Simulation summary

According to DD-RSH-CAM, the point defect La(Zn) in Zn₄SeS₃ (space group P4̄3m) (an ordered alloy) (remark: a charge may not be stable; a further charge may be stable; this method missed its lab check) has a lowest stable defect charge state of -1 e.
At the LAK ΔSCF on r²SCAN geometries level, a Zn atom (with a share of the trapped electrons; neighbours O at 1.95, 1.99 and 2.04 Å; nearest metal Zn at 2.41 Å; 1.83 Å from the defect) at an O vacancy holding one H (charge -1; as H on metal; the missing O was bonded to 4 Zn; nearest metals Zn at 1.6 Å, Zn at 1.8 Å, Zn at 1.8 Å, Zn at 2.5 Å and Zn at 3.4 Å) in Ga-Zn-O in the amorphous phase (Ga:Zn at. ratio 1:5) (remark: not checked against measurements; a learned potential made the glass; metals trap two of the electrons, and in HSE06 such forms are almost never as stable as charge +1; without the cell's charged background, about 0.2 eV higher per unit of positive charge) shows a Zn 2p core-level shift (CLS) from the mean Zn binding energy in the pristine film of -0.24 eV.
According to DFT (r2SCAN), the Ge(Ga)–Cd(Ga) center in wurtzite GaN (in its lowest form at each charge) (remark: not checked against measurements) has a defect relaxation volume for q = 0 of 7.3 Å^3, a strain derivative of the formation energy in charge state 0 under tensile biaxial strain in the (001) plane of -144 meV/%, a dE_f/dε for uniaxial stress ∥ [100] (ε > 0 in tension, q = 0, min. over orientations) of -57 meV/% and a strain derivative of the defect formation energy for uniaxial stress along [100] (tensile strain positive), charge state 0, maximum over defect orientations of -43 meV/%.
According to PBEsol ΔSCF on r²SCAN+rVV10 geometries, a surface Hf atom (bonded to 5 O, and to O of the adsorbate; 1.7 Å below the adsorbate-free surface's top heavy atom) beside intact adsorbed MeOH on bare amorphous HfO2 (coverage 0.84 per nm²) (remark: its lab check passed, but had no case like this; one small patch, and a learned potential made the glass; at best metastable, as a reacted form is lower; less sure for a transition metal in a compound) has a hafnium 4f7/2 core-electron binding energy shift (ΔCEBE) from the same level in the substrate of 0.51 eV.
According to r²SCAN+rVV10, a surface Ir atom (bonded to 9 Ir, and to O of the adsorbate; 0.1 Å above the adsorbate-free surface's top heavy atom) beside intact adsorbed SiMe3(OH) on clean Ir(111) surface (coverage 0.98 per nm²) has a minimum bond distance r_min(Ir–Ir) of 2.69 angstrom, a maximum Ir–Ir bond length of 2.74 angstrom and a surface–adsorbate Ir–O bond length of 2.21 angstrom.
According to PBEsol ΔSCF on r²SCAN+rVV10 geometries, a C atom (in C6H15NSi; bonded to H, N and 2 C; one of 2 alike) of reacted SiH3(NiPr2) (split into C6H15NSi (on Co) and 2 × H (on Co)) on bare Co(0001) (coverage 1.19 per nm²) (remark: not checked against measurements; other products may be lower; the hole is probably overscreened in this small cell) has a core-level C 1s binding-energy shift (relative to C bonded to H, N and 2 C in gaseous SiH3(NiPr2), after adding the adsorbate-free surface's work function) of -0.35 eV.
According to optB88-vdW//rev-vdW-DF2, the reaction Mo((CH3)3CN)2Cl2* → Mo((CH3)3CN)2Cl* + Cl* on Mo(110) precovered with 9.1 NH per nm² (1.75 nm² cell) (remark: the same calculation in rev-vdW-DF2 missed its lab check on clean surfaces' barriers; the layer has a lower arrangement that the search missed; the barrier may be far too high, as the path may not begin at the reactant's lowest pose; no saddle was found on the path; the clean surface's value is doubtful) has a difference in the proposed energy profile's maximum, precovered minus clean surface, with the gas phase as energy zero of 2.18 eV.
According to DFT (r2SCAN), a Zn atom (neighbours O at 1.88, 1.92, 1.96 and 2.13 Å; nearest metal In at 3.03 Å) in non-crystalline In–Ga–Zn oxide with [In]:[Ga]:[Zn] = 2:3:1 (defect-free, quenched sample 4) (remark: not checked against measurements; a learned potential made the glass) has an initial-state contribution to the Zn 1s binding energy shift from the average over Zn atoms in the defect-free film of 0.13 eV.
According to rev-vdW-DF2, H₂ adsorbed on Al-terminated Al₃Ta(110) with 17.2 × 10¹⁴ atoms/cm² of predeposited Al (1.4 nm² cell) (remark: this method missed its lab check on clean surfaces; a stray imaginary mode, so a lower structure may lie near) has an adsorption energy E_ads (negative = bound) of -0.05 eV and an adsorption energy penalty vs. the clean surface (positive = weaker binding) of 0.01 eV.
At the hybrid DFT (HSE06) level, the point defect Na(Al) in alpha-Al₂O₃ (space group R3̄c) (charge +1, spin 3/2, about C3 symmetry, nucleus: Al with 6 O at 1.78 to 2.03 Å, 1.96 Å from the atom with the most spin, mean of 3 alike) (remark: the ground state is unsure; the isotropic part lacks core polarization) shows an isotropic ²⁷Al HFCC of -5.31 MHz and a ²⁷Al anisotropic hyperfine constant b (A∥ = a + 2b) of 0.31 MHz.
According to DFT (r2SCAN), interstitial He in Ti2AlC (space group P63/mmc) (most stable site, He next to 2 Ti and 3 Al) (remark: rough, from a coarse k-mesh) has a V_rel of 3.1 Å^3.
At the r²SCAN-D4//ωB97X-D3(BJ) level, the gas-phase reaction MoO2(acac)2 + SiH(NH2)3 → MoH(O)2(acac) + Si(NH2)3(OC(CH3)(CHC(O)(CH3))) (second reactant: a molecular model of a hydride on nitride; surface modeled: silicon nitride; acac: acetylacetonate) (remark: not checked against measurements) shows a heat of reaction ΔH at 298 K of 58.3 kJ/mol.
According to optB88-vdW//rev-vdW-DF2, Al(C₂H₅)₃Cl* → Al(C₂H₅)₂Cl* + C₂H₅* on the Al/Cu-terminated η2-CuAl(001) surface, indexed with b < c < a (remark: this method puts whole depositions too far uphill) has a reaction energy for separately adsorbed reactants and products of -0.69 eV.
According to harmonic transition-state theory on RPBE//rev-vdW-DF2, CH₂C(C)CH₂(ads) → CH₂C(C)CH(ads) + H(ads) on Al-terminated D023-ZrAl₃(110) has a log10 k_f(200 °C) in s⁻¹ of -1.8, a log10 k_f(300 °C) in s⁻¹ of 0.8, a log10 k_f(400 °C) in s⁻¹ of 2.6 and a log₁₀(k_−1/s⁻¹), reverse step, per site with θ = 1 for each reacting adsorbate, T = 300 °C of 0.7.
According to r²SCAN with semicore states, an O atom (bonded to 1 In, 1 Ga and 1 Zn at 1.83 to 2.25 Å) in non-crystalline In–Ga–Zn oxide with [In]:[Ga]:[Zn] = 2:1:2 (defect-free, quenched sample 7) (remark: such values missed their lab check; a learned potential made the glass) has an electric quadrupole coupling constant C_Q of the O-17 nucleus of 5.80 MHz.
According to hybrid DFT (HSE06), an Al vacancy near the interface of Al2O3 on Al0.25Ga0.75N(0001) (3.4 Å into the Al0.25Ga0.75N from interface 1, the Ga face, (0001), of Al0.25Ga0.75N against Al2O3, at a site bonded to 4 N) (remark: one site in one model; the defect moves or rebonds away from this site; a broken-symmetry spin state; this method missed its lab check) has an energy of the +3/+1 transition level relative to the valence-band edge of Al₀.₂₅Ga₀.₇₅N of 0.82 eV, an E_CBM(Al₀.₂₅Ga₀.₇₅N) − ε(+3/+1) of 2.90 eV, a trap energy E_T − E_V for the +3/+1 transition, with respect to the a-Al₂O₃ valence band of 1.03 eV and a separation between the amorphous Al₂O₃ conduction-band edge and the +3/+1 trap level, E_C − E_t of 4.40 eV.
At the r²SCAN-D4//ωB97X-D3(BJ) level, the gas-phase reaction WF₆ + PH₃ → W(PH₂)F₅ + HF (remark: the same calculation in ωB97M-V missed its lab check on transition metals' reaction enthalpies) shows a heat of reaction ΔH at 298 K of 145.0 kJ/mol.
At the r²SCAN with semicore states level, an O atom (bonded to 5 In at 2.17 to 2.56 Å) in non-crystalline In–Ga–Zn oxide with [In]:[Ga]:[Zn] = 10:1:1 (defect-free, quenched sample 5) (remark: such values missed their lab check; a learned potential made the glass) shows an electric quadrupole coupling constant C_Q of the O-17 nucleus of 2.72 MHz.
According to r²SCAN ΔSCF, the Ti(Si)–C(Si) center in 4H-SiC (4H polytype, charge 0, on the Si site with 4 C at 1.88 to 1.89 Å, atom: Ti with 4 C at 1.99 to 2.04 Å, part of the defect) (remark: such values missed their lab check, which had only other elements) has a ΔE_B(Ti 2p) relative to Ti_Si (q = 0) of -0.05 eV, an initial-state component of the Ti 2p XPS chemical shift, referenced to titanium substituting for silicon in the 0 charge state of -0.02 eV and a final-state screening term in ΔE_B(Ti 2p) relative to Ti_Si(q = 0) of -0.03 eV.
According to HISS, a V_O–H complex near the m-HfO₂(001)/a-SiO₂ interface (0.8 Å into the monoclinic HfO2 from interface 2) (remark: one site in one model; not checked against measurements) has a binding energy of H relative to a free H atom (positive if bound), charge state 0 before and after binding of 3.15 eV.
At the r²SCAN+rVV10 on rev-vdW-DF2 geometries level, an ordered monolayer of the amine C8H19N (R-NH2 → RNH2*, R = octyl) on bare Pd(111) (remark: not checked against measurements; r2SCAN+rVV10's magnetism here may be an artefact; a small difference, which magnifies errors) shows a ΔE per added molecule (3.81 → 4.36 molecules/nm², ΔE < 0 favorable) of -0.8 eV and a ΔE per added molecule (4.36 → 5.09 molecules/nm², ΔE < 0 favorable) of -0.9 eV.
At the HISS level, a vacancy of O in ZrSiO4 (space group I41/amd) (net spin 1 μB at charge -1 and 0 μB at charge -2, in a metastable form at charge -1) (remark: the spin is unsure) shows a configuration-coordinate difference ΔQ between the q = -1 and q = -2 equilibrium geometries of 2.80 amu^½ Å and a maximum atomic displacement between charge states -1 and -2 of 0.26 angstrom.
According to r²SCAN on HSE06 geometries, the C(O)–Be(Ga) center in monoclinic Ga₂O₃ (charge 0, spin 1/2, on the Ga site with 4 O at a mean 1.84 Å and the O site with 3 Ga at a mean 1.87 Å, about C1 symmetry, nucleus: Ga with 4 O at 1.92 to 2.19 Å and 1 C at 1.99 Å, 1.99 Å from the atom with the most spin) (remark: this charge is never the stable one; the isotropic part lacks core polarization; in a test radical the isotropic part was over 25% off the all-electron value) has a gallium-69 contact hyperfine constant of -89.1 MHz and a b(⁶⁹Ga) (axial hf term, A∥ = a + 2b) of 5.64 MHz.
At the DFT (r2SCAN) level, the fcc Cu Σ13 (320)[001] symmetric tilt grain boundary containing Sb (one solute atom per 0.69 nm²) (remark: only its sign was checked against measurements) shows a Δ(2γ_int) per solute atom in the Rice-Wang model, solute in the as-cleaved position (negative = embrittling) of -1.06 eV and a change in work of separation per area, solute retained at the site exposed by cleavage of -0.25 J/m2.
According to rev-vdW-DF2, the reaction Ru(CH2CHCHCH2)(PhEt)* → Ru(PhEt)* + CH2CHCHCH2* on Ru(0001) precovered with 7.5 O per nm² (1.59 nm² cell, PhEt: ethylbenzene) (remark: the barrier may be far too high, as the path may not begin at the reactant's lowest pose; DFT didn't follow the whole path; the saddle is mainly another motion than the bond's breaking) has a ruthenium-carbon distance in the activated complex (bond being broken) of 3.32 angstrom, an imaginary frequency of the transition state (magnitude, rigid slab) of 26 cm-1, a net QTAIM charge on the adsorbate in the transition state of 0.21 e and a ΔZPE‡ (forward) of -0.06 eV.
At the hybrid DFT (HSE06) level, Na on Mg's site in MgO (space group Fm-3m) (charge 0, spin 1/2, about Cs symmetry, nucleus: O with 5 Mg at 2.02 to 2.12 Å and 1 Na at 2.21 Å, 3.09 Å from the atom with the most spin, mean of 2 alike) (remark: HSE06, which gave the structure, may spread the hole too far; its structure isn't quite that of the measured centre) shows a principal component of A(¹⁷O) with the smallest absolute value of 4.24 MHz, an intermediate-magnitude principal value of the ¹⁷O hyperfine tensor of 4.26 MHz, a ¹⁷O HFC principal value A_ii (greatest in magnitude) of -15.4 MHz and an A_iso^core(¹⁷O) of 5.41 MHz.
At the HSE06 on r²SCAN geometries level, an In atom (bonded to 5 O; 3.16 Å from the defect) at an O vacancy (charge +2; the missing O was bonded to 1 In and 1 Ga; nearest metals In at 2.3 Å, Zn at 2.9 Å, Ga at 3.1 Å, In at 3.2 Å and In at 3.3 Å) in InGaZnO₄ (amorphous, quench rate = 3 K/ps) (remark: such values missed their lab check, which had only other elements; a learned potential made the glass; includes a lasting rearrangement of the glass) shows a ¹¹⁵In quadrupolar coupling constant C_Q of 245 MHz.
According to r²SCAN+rVV10, a surface O atom (bonded to Si, and to O of the adsorbate; 2.2 Å below the adsorbate-free surface's top heavy atom) beside adsorbed atomic O on α-quartz SiO2(10-10) with 7.6 vicinal silanols per nm² (coverage 0.76 per nm²) (remark: at best metastable, as a reacted form is lower; a bond of the surface opens) has an O-Si bond distance of 1.66 angstrom and a surface–adsorbate O–O bond distance of 1.49 angstrom.
At the r²SCAN with half a core hole level, an O atom (of a hydroxyl; neighbours Ga at 2.07 Å (which has 5 O), In at 2.24 Å (6 O), In at 2.26 Å (6 O); H at 0.978 Å; 0.98 Å from the defect) at interstitial H (charge +1; as a hydroxyl; nearest metals In at 2.4 Å, Ga at 2.5 Å, In at 2.6 Å, Ga at 3.0 Å and Ga at 3.4 Å) in In-Ga-O in the amorphous phase (In:Ga at. ratio 1:5) (1 eV broadening, energy scale calibrated to ZnO's measured peak) (remark: not checked against measurements; a learned potential made the glass) shows an O K-edge σ_abs at peak 1 of 4 of 0.89 Mb, an O K-edge XAS peak cross-section (peak 2 of 4) of 0.98 Mb, an oxygen K-edge X-ray absorption cross section at peak 3 of 4 of 1.08 Mb and an O K-edge XAS peak cross-section (peak 4 of 4) of 1.07 Mb.
At the RPBE//rev-vdW-DF2 level, Si₂H₆* → SiH₃SiH₂* + H* on Si-terminated CoSi₂(111) with 3.4 EtCp nm⁻² preadsorbed (1.49 nm² cell) (remark: the layer has a lower arrangement that the search missed; the barrier may be too high, as the path starts above the reactants' lowest state; a lower path may have been missed) shows an energy of the activated complex relative to the reactant in the gas phase of 3.24 eV.
According to hybrid DFT (HSE06), Sn on La's site in hexagonal La2O3 (space group P-3m1) (net spin 0 μB at charge +1 and 1 μB at charge 0, in a metastable form at charge +1) (remark: one charge is never the lowest (negative U); the host also self-traps holes; such values missed their lab check) has an emission linewidth at 0 K for hole capture by the 0 charge state of 0.47 eV.
According to transition-state theory on rev-vdW-DF2//r²SCAN+rVV10, the reaction N-SiH(NMe2)2* + N → N-Si(NMe2)2* + NH (hydrogen abstraction by a radical; following N-H* + SiH(NMe2)3 → N-SiH(NMe2)2* + HNMe2; the grafted Si is bonded to one NH of the surface) on β-Si₃N₄(0001) with NH₂ at 6.0 × 10¹⁴ cm⁻² and NH at 6.0 × 10¹⁴ cm⁻² (1.50 nm² cell) (remark: not checked against measurements; the products lie above the transition state) has a log10 of the rate constant (s⁻¹) for reaction from the adsorbed state at 300 °C of 10.7.